Computed values

We ran r2SCAN on HSE06 geometries on Ge on Si's site in beta-Si3N4 [P63/m] (charge -1, spin 1/2, about Cs symmetry) (remark: this charge is never the stable one) and found that its net spin magnetization summed over all Ge sites is 0.34 electrons, its net spin magnetization summed over all N sites is 0.50 electrons and its net spin magnetization summed over all Si sites is 0.16 electrons.
We ran r2SCAN on HSE06 geometries on the N-vacancy pair (NO–VO) in rutile GeO₂ [P4₂/mnm, no. 136] (q = +2, S = 1/2, approximately C_2v symmetry) and found that its net spin magnetization summed over all Ge sites is -0.03 electrons, its net spin magnetization summed over all N sites is 0.87 electrons and its net spin magnetization summed over all O sites is 0.16 electrons.
We ran HSE on interstitial H next to interstitial O in zinc-blende SiGe [F-43m] (an ordered alloy, charge 0, spin 1/2, about Cs symmetry) (remark: this charge is never the stable one) and found that its net spin magnetization summed over all Ge sites is 0.66 electrons, its net spin magnetization summed over all H sites is 0.01 electrons, its net spin magnetization summed over all O sites is 0.05 electrons and its net spin magnetization summed over all Si sites is 0.28 electrons.
When Ge on Si's site in alpha-quartz SiO2 [P3221] (charge -1, spin 1/2, about C1 symmetry) is calculated with r2SCAN on HSE06 geometries (remark: a lower, rearranged state exists), the net spin magnetization summed over all Ge sites is 0.45 electrons, the net spin magnetization summed over all O sites is 0.54 electrons and the net spin magnetization summed over all Si sites is 0.02 electrons.
When Ge on Si's site next to Zn on Si's site in diamond cubic Si [Fd-3m] (charge +1, spin 3/2, about C3v symmetry) is calculated with HSE (remark: the ground state is unsure; probably depends on the cell's size; sensitive to the k-mesh), the net spin magnetization summed over all Ge sites is 0.26 electrons, the net spin magnetization summed over all Si sites is 2.39 electrons and the net spin magnetization summed over all Zn sites is 0.35 electrons.